DFT results

formula, system, theory, remark, lower bound on log10 of the uptake rate on hydrogen-terminated silicon relative to SiO2 at 250 °C, lower bound on log10 of the uptake rate on hydrogen-terminated silicon relative to SiO2 at 400 °C, lower bound on log10 of the uptake rate on hydrogen-terminated silicon relative to SiO2 at 550 °C, upper limit at 250 °C of log10(uptake rate on H-terminated Si / uptake rate on SiO2), upper limit at 400 °C of log10(uptake rate on H-terminated Si / uptake rate on SiO2), upper limit at 550 °C of log10(uptake rate on H-terminated Si / uptake rate on SiO2)
"Si(100)-(2×1), with one H on each dimer atom versus amorphous SiO2 with 4.1 OH per nm²", "initial uptake of MoO2Br2 with no inhibitor, precursor at 10 Pa", transition-state theory on optB88-vdW//r²SCAN+rVV10 (no better than guessing on published processes), "r2SCAN+rVV10 missed its lab check on sticking probabilities; first steps on ideal surfaces, not a film's selectivity; one patch of a glass that a learned potential made; the limits are for a further step that takes 1 s or no time; the slab has a lower form; this approach missed its lab check on selectivity", -6.8, -5.6, -6.6, -2.5, -1.8, -1.4